First-principles data

r2SCAN gives the (011) surface plane of Co₂NbB (P2₁/c, #14) (outermost layer Co, subsurface B) a mean of the two principal surface stresses (tension positive) of 2.4 N/m.

r2SCAN+rVV10 gives the (100) surface plane of Ba₄Si₃Br₂ (P2₁/c, #14) (outermost layer Br, subsurface Br) a mean of the two principal surface stresses (tension positive) of 0.1 N/m.

r2SCAN+U predicts that the (01-1) surface of Y2V2O7 (P-1) (ending in O over 2 V) has a mean of the two principal surface stresses (tension positive) of -0.4 N/m.

r2SCAN+rVV10 predicts that the (103) surface plane of Bi₂Mn₂Ba (I4/mmm, #139) (outermost layer Mn, subsurface Bi) has a mean of the two principal surface stresses (tension positive) of 0.5 N/m.

r2SCAN gives the (100) surface plane of Al₅Ni₂La (Immm, #71) (outermost layer Al5Ni2La, subsurface Al5Ni2La) a mean of the two principal surface stresses (tension positive) of 1.9 N/m.

r2SCAN gives the (121) surface of RhPt4 (I4/m) (ending in RhPt4 over RhPt4) a mean of the two principal surface stresses (tension positive) of 4.5 N/m.

r2SCAN predicts that the (001) surface plane of AgMg₁₁Sr (C2/m, #12) (outermost layer half a layer of SrMg₂, subsurface 2 Mg) has a mean of the two principal surface stresses (tension positive) of 0.4 N/m.

r2SCAN gives the (011) surface of K2U3O8(IO3)4 (P-1) (ending in K over O) a mean of the two principal surface stresses (tension positive) of -0.1 N/m.

r2SCAN predicts that the (101) surface plane of Ga₄Ce₃Cl (I4/mcm, #140) (outermost layer half a layer of Cl, subsurface Ga) has a mean of the two principal surface stresses (tension positive) of 0.8 N/m.

r2SCAN predicts that the (101) surface plane of InPd₆Ti (P4/mmm, #123) (outermost layer half a layer of PdIn, subsurface 2 Pd) has a mean of the two principal surface stresses (tension positive) of 1.5 N/m.

r2SCAN predicts that the (100) surface of MgCu2-type SrAl2 (Fd-3m) (ending in half a plane of Al over Sr) has a mean of the two principal surface stresses (tension positive) of 0.7 N/m.

r2SCAN predicts that the (11-1) surface plane of Pt₂Ca₂Ge (C2/c, #15) (outermost layer CaGe, subsurface Pt) has a mean of the two principal surface stresses (tension positive) of 1.1 N/m.

r2SCAN predicts that the (010) surface plane of AlScGe (Cmcm, #63) (outermost layer Sc, subsurface Ge) has a mean of the two principal surface stresses (tension positive) of 0.5 N/m.

r2SCAN gives the (110) surface plane of Mn₃GeC (Pm-3m, #221) (outermost layer half a layer of Mn, subsurface MnGeC) a mean of the two principal surface stresses (tension positive) of 1.2 N/m.

r2SCAN+rVV10 predicts that the (20-1) surface plane of Ti₃Te₄ (C2/m, #12) (outermost layer Te, subsurface Te and Ti) has a mean of the two principal surface stresses (tension positive) of 0.9 N/m.

r2SCAN predicts that the (0001) surface plane of NiAs-type NiTe (outermost layer half a layer of Te, subsurface Ni) has a mean of the two principal surface stresses (tension positive) of 2.0 N/m.

r2SCAN gives the (100) surface plane of LaB₆ (Pm-3m, #221) (outermost layer half a layer of La, subsurface B) a mean of the two principal surface stresses (tension positive) of 1.0 N/m.

r2SCAN predicts that the (001) surface plane of Ni₃Fe (C2/m, #12) (outermost layer half a layer of Ni, subsurface Ni and Fe) has a mean of the two principal surface stresses (tension positive) of 1.6 N/m.

r2SCAN gives the (001) surface plane of Mg₂Si (Pnma, #62) (outermost layer Mg, subsurface Si) a mean of the two principal surface stresses (tension positive) of -0.1 N/m.

r2SCAN gives the (11-20) surface plane of Ga₄CdAs₄S (R3m, #160) (outermost layer Ga4CdAs4S, subsurface Ga4CdAs4S) a mean of the two principal surface stresses (tension positive) of 0.5 N/m.

r2SCAN gives the (010) surface plane of orthorhombic W₂C (outermost layer W₂C, subsurface W₂C) a mean of the two principal surface stresses (tension positive) of 1.2 N/m.

r2SCAN+U predicts that the (10-1) surface of Ca2ScWO6 (P21/c) (ending in O over O and O) has a mean of the two principal surface stresses (tension positive) of 2.5 N/m.

r2SCAN gives the (001) surface plane of In₄Pt₄Ba₃ (Immm, #71) (outermost layer half a layer of BaPt₂, subsurface Ba) a mean of the two principal surface stresses (tension positive) of 0.6 N/m.

r2SCAN gives the (21-34) surface plane of Sc₆AsO₁₂ (R-3, #148) (outermost layer ScO₃, subsurface Sc₄AsO₆) a mean of the two principal surface stresses (tension positive) of 0.7 N/m.